r2SCAN gives CaMgZn4 (space group F-43m) a Ca 3d PDOS at EF (states/eV/Ca atom) of 0.57 and a Zn 3d PDOS at EF (states/eV/Zn atom) of 0.007.
r2SCAN gives RhZnIn₂ (space group P6₃/mmc) a Rh 4d PDOS at EF (states/eV/Rh atom) of 0.29, a Zn 3d PDOS at EF (states/eV/Zn atom) of 0.008, an In 5s PDOS at EF (states/eV/In atom) of 0.031 and an In 5p PDOS at EF (states/eV/In atom) of 0.18.
r²SCAN+rVV10 predicts that SnTe₅ (space group P2/m) has a Sn 5s PDOS at EF (states/eV/Sn atom) of 0.18, a Sn 5p PDOS at EF (states/eV/Sn atom) of 0.10, a Te 5s PDOS at EF (states/eV/Te atom) of 0.020 and a Te 5p PDOS at EF (states/eV/Te atom) of 0.40.
r2SCAN predicts that La3Ag5 (space group Fdd2) has a La 5d PDOS at EF (states/eV/La atom) of 1.29, a La 4f PDOS at EF (states/eV/La atom) of 0.12 and an Ag 4d PDOS at EF (states/eV/Ag atom) of 0.048.
r2SCAN gives MgAg8 (space group I4/mmm) an Ag 4d PDOS at EF (states/eV/Ag atom) of 0.041.
r2SCAN predicts that Tc₃Ru (space group P6₃/mmc) has a Tc 4d PDOS at EF (states/eV/Tc atom) of 0.79 and a Ru 4d PDOS at EF (states/eV/Ru atom) of 0.81.
r2SCAN predicts that Sc₄Rh₅Al (space group P4/mmm) has a Sc 3d PDOS at EF (states/eV/Sc atom) of 0.16, a Rh 4d PDOS at EF (states/eV/Rh atom) of 0.22 and an Al 3p PDOS at EF (states/eV/Al atom) of 0.22.
r2SCAN predicts that V₃Ru₂Ga₂ (space group R3̄m) has a V 3d PDOS at EF (states/eV/V atom) of 0.41, a Ru 4d PDOS at EF (states/eV/Ru atom) of 0.26, a Ga 4s PDOS at EF (states/eV/Ga atom) of 0.009 and a Ga 4p PDOS at EF (states/eV/Ga atom) of 0.055.
r²SCAN+rVV10 gives TlAuS2 (space group P4/mbm) a Tl 6s PDOS at EF (states/eV/Tl atom) of 0.009, a Tl 6p PDOS at EF (states/eV/Tl atom) of 0.016, an Au 5d PDOS at EF (states/eV/Au atom) of 0.025 and a S 3p PDOS at EF (states/eV/S atom) of 0.041.
r2SCAN gives Fr2Au2Tl (space group C2/c) an Au 5d PDOS at EF (states/eV/Au atom) of 0.032, a Tl 6s PDOS at EF (states/eV/Tl atom) of 0.026 and a Tl 6p PDOS at EF (states/eV/Tl atom) of 0.89.
r2SCAN predicts that Zr5Si2As (space group I4/mcm) has a Zr 4d PDOS at EF (states/eV/Zr atom) of 1.07, a Si 3p PDOS at EF (states/eV/Si atom) of 0.19, an As 4s PDOS at EF (states/eV/As atom) of 0.016 and an As 4p PDOS at EF (states/eV/As atom) of 0.081.
r2SCAN predicts that Y₂Zn₆Ge₃ (space group P6̄2m) has an Y 4d PDOS at EF (states/eV/Y atom) of 0.35, a Zn 3d PDOS at EF (states/eV/Zn atom) of 0.005, a Ge 4s PDOS at EF (states/eV/Ge atom) of 0.015 and a Ge 4p PDOS at EF (states/eV/Ge atom) of 0.093.
r2SCAN gives Nb₂Se₃ (space group P2₁/m) a Nb 4d PDOS at EF (states/eV/Nb atom) of 0.77 and a Se 4p PDOS at EF (states/eV/Se atom) of 0.13.
r2SCAN gives SrIr₄B₄ (space group P4₂/n) a Sr 4d PDOS at EF (states/eV/Sr atom) of 0.30, an Ir 5d PDOS at EF (states/eV/Ir atom) of 0.77 and a B 2p PDOS at EF (states/eV/B atom) of 0.20.
r2SCAN gives YPdPtSi₂ (space group P4/nmm) an Y 4d PDOS at EF (states/eV/Y atom) of 0.64, a Pd 4d PDOS at EF (states/eV/Pd atom) of 0.34, a Pt 5d PDOS at EF (states/eV/Pt atom) of 0.17 and a Si 3p PDOS at EF (states/eV/Si atom) of 0.35.
r2SCAN gives LaRhZn (space group P6̄2m) a La 5d PDOS at EF (states/eV/La atom) of 0.62, a La 4f PDOS at EF (states/eV/La atom) of 0.069, a Rh 4d PDOS at EF (states/eV/Rh atom) of 0.23 and a Zn 3d PDOS at EF (states/eV/Zn atom) of 0.007.
r2SCAN gives Ca₃AgIn₂ (space group Cmmm) a Ca 3d PDOS at EF (states/eV/Ca atom) of 0.42, an Ag 4d PDOS at EF (states/eV/Ag atom) of 0.026, an In 5s PDOS at EF (states/eV/In atom) of 0.045 and an In 5p PDOS at EF (states/eV/In atom) of 0.56.
r2SCAN predicts that Nb2C (space group Pnma) has a Nb 4d PDOS at EF (states/eV/Nb atom) of 0.27 and a C 2p PDOS at EF (states/eV/C atom) of 0.028.
r2SCAN gives Ta4VS8 (space group P63/mmc) a Ta 5d PDOS at EF (states/eV/Ta atom) of 0.68, a V 3d PDOS at EF (states/eV/V atom) of 0.42 and a S 3p PDOS at EF (states/eV/S atom) of 0.10.
r2SCAN predicts that GdPtP (space group P6̄m2) has a Gd 5d PDOS at EF (states/eV/Gd atom) of 0.40, a Gd 4f PDOS at EF (states/eV/Gd atom) of 0.024, a Pt 5d PDOS at EF (states/eV/Pt atom) of 0.14 and a P 3p PDOS at EF (states/eV/P atom) of 0.16.
r2SCAN predicts that La₇Bi (space group Fm3̄m) has a La 5d PDOS at EF (states/eV/La atom) of 0.91, a La 4f PDOS at EF (states/eV/La atom) of 0.096, a Bi 6s PDOS at EF (states/eV/Bi atom) of 0.005 and a Bi 6p PDOS at EF (states/eV/Bi atom) of 0.18.
r²SCAN+rVV10 predicts that La₄SiTeSe₂ (space group P2/m) has a La 5d PDOS at EF (states/eV/La atom) of 0.59, a La 4f PDOS at EF (states/eV/La atom) of 0.098, a Si 3p PDOS at EF (states/eV/Si atom) of 0.13, a Te 5s PDOS at EF (states/eV/Te atom) of 0.001, a Te 5p PDOS at EF (states/eV/Te atom) of 0.059 and a Se 4p PDOS at EF (states/eV/Se atom) of 0.056.
r2SCAN gives C14 VBe₂ a V 3d PDOS at EF (states/eV/V atom) of 1.23.
r2SCAN gives Pd4Au3In4 (space group Immm) a Pd 4d PDOS at EF (states/eV/Pd atom) of 0.20, an Au 5d PDOS at EF (states/eV/Au atom) of 0.060, an In 5s PDOS at EF (states/eV/In atom) of 0.096 and an In 5p PDOS at EF (states/eV/In atom) of 0.32.